{"compound": "the aqueous cleavage of the Si-Si bond of SiH(OSiH3)(SiH3)-SiH3 (a cluster model of silicon's native oxide) by water", "system": "3 further explicit waters, in pure water, associative path", "method": "ωB97M-V/SMD//B3LYP-D4", "remark": "this method missed its lab check", "electronic complexation energy (reactant complex minus separated reactants) [kJ mol⁻¹]": -21.5, "TS1 electronic energy relative to the free reactants (Si-O bond forms) [kJ mol⁻¹]": 36.9, "electronic energy of the first intermediate (adduct) relative to the separated reactants [kJ mol⁻¹]": 30.5, "ΔE_elec of the H-transfer transition state TS2 vs. separated reactants [kJ mol⁻¹]": 38.3, "ΔE_elec of INT2 (adduct) vs. separated reactants [kJ mol⁻¹]": 37.8, "electronic energy of the third transition state relative to the separated reactants (Si-Si breaks and 2 H transfers) [kJ/mol]": 62.5}
{"compound": "amorphous Ga2O3 (a-Ga2O3)", "system": "O atom (neighbours Ga at 1.89 Å (which has 3 O), Ga at 1.91 Å (5 O), Ga at 2.22 Å (5 O), Ga at 2.32 Å (5 O); 3.08 Å from the defect) at an O vacancy holding one H (charge 0; as H on metal; the missing O was bonded to 3 Ga; nearest metals Ga at 1.7 Å, Ga at 1.8 Å, Ga at 2.1 Å, Ga at 3.4 Å and Ga at 3.4 Å)", "method": "LAK on r²SCAN geometries", "remark": "not checked against measurements; a learned potential made the glass; this form is never the stable one in HSE06", "A_iso(¹⁷O) [MHz]": -41.1, "principal ¹⁷O HFCC (smallest in magnitude) [MHz]": -27.2, "intermediate-magnitude ¹⁷O A-tensor principal component [MHz]": -27.5, "oxygen-17 principal hyperfine parameter A of largest magnitude [MHz]": -68.7}
{"compound": "m-phase Hf0.5Zr0.5O2 (P21/c), La dopant at 6.25% of cation sites, O vacancies at 1.56% (charge-compensating) and 1.56% (uncompensated) of O sites", "system": "stress-free, one quasi-random Hf15Zr15La2O62 cell", "method": "r²SCAN+rVV10", "density [g cm⁻³]": 7.872}
{"compound": "anatase TiO2 with 2 Mg for Ti and 4 Ta for Ti in 12 formula units", "system": "lowest arrangement found, stress-free", "method": "HSE06 on r²SCAN+rVV10 geometries", "remark": "the same calculation in r2SCAN+rVV10 missed its lab check; these methods wrongly put other TiO2 phases below rutile", "E − E_rutile [meV per formula unit]": -69.6}
{"compound": "the reaction Al(CH3CH(CH2)CH3)3I* → Al(CH3CH(CH2)CH3)2I* + CH3CH(CH2)CH3* on Al-terminated θ-CuAl2(001)", "method": "RPBE//rev-vdW-DF2", "remark": "only an estimate, as no saddle converged", "forward activation barrier from the adsorbed reactant [eV]": 0.20}
{"compound": "oxygen vacancy near the interface of germanium (001) with GeO2", "system": "1.5 Å into the amorphous GeO2 from interface 1, at a site bonded to 2 Ge, Fermi level at the VBM of Ge, against O2 molecules", "method": "r²SCAN", "remark": "one site in one model; not checked against measurements", "formation energy of the defect with charge q = 0 [eV]": 2.91}
{"compound": "CCHCHCHC(a) → CHCHC(a) + CHC(a) on the ruthenium (0001) surface", "method": "optB88-vdW//rev-vdW-DF2", "remark": "not checked against measurements", "ΔrE for separately adsorbed species [eV]": 0.71}
{"compound": "β-Ga2O3 (C2/m) with Si on 4.17% of the Ga sites (1.6×10²¹ cm⁻³)", "system": "periodic array of neutral dopants, site beside 4 O, at the undoped r2SCAN lattice, site symmetry m, no spin-orbit coupling", "method": "LAK on r²SCAN geometries", "remark": "not checked against measurements", "Fermi energy referenced to the CBM (RBA, dopant-free host, same electron density) [eV]": 1.339, "rigid-band density of states at the Fermi level of the undoped host at the same electron concentration [per eV per cm³]": 2.3e+21}
{"compound": "V_O in a-In-Ga-Zn-O (In:Ga:Zn = 4:2:3)", "system": "168-atom sample no. 5", "method": "HISS + transition-state theory with r²SCAN prefactors", "remark": "a learned potential made the glass; not checked against measurements", "log10 of the defect diffusion coefficient in cm²/s at 100 °C, with the Fermi level at the CBM and trapping at charge 0": -24.1, "log10 of the defect diffusion coefficient in cm²/s at 200 °C, with the Fermi level at the CBM and trapping at charge 0": -19.1, "log10 of the defect diffusion coefficient in cm²/s at 300 °C, with the Fermi level at the CBM and trapping at charge 0": -15.9, "log10 of the defect diffusion coefficient in cm²/s at 400 °C, with the Fermi level at the CBM and trapping at charge 0": -13.7}
{"compound": "SiH3Cl adsorbed on Si-terminated CoSi2(111) precovered with 5.4 SiCl per nm²", "system": "1.12 nm² cell", "method": "RPBE//rev-vdW-DF2", "remark": "the same calculation in rev-vdW-DF2 missed its lab check on clean surfaces", "energy of adsorption (negative = exothermic) [eV]": 0.22, "adsorption energy penalty vs. the clean surface (positive = weaker binding) [eV]": 0.08}
{"compound": "gas-phase dissociation nacnac⁺ (rearranged) → CH3NCCHC(CH3)NCH3 + CH3⁺", "system": "parent molecule: the neutral radical of the N,N'-dimethyl-2,4-pentanediiminato ligand", "method": "ωB97M-V//ωB97X-D3(BJ)", "remark": "not checked against measurements", "E_diss at 0 K [eV]": 7.06}
{"compound": "baddeleyite-type TiO2 with 4 Zr for Ti in 8 formula units", "system": "one quasi-random cell, stress-free", "method": "r²SCAN+rVV10", "remark": "not checked against measurements; functionals give different forms of the baddeleyite-type cell; these methods wrongly put other TiO2 phases below rutile; the baddeleyite-type cell's phonons weren't tested", "E − E_rutile [meV per formula unit]": -117.4}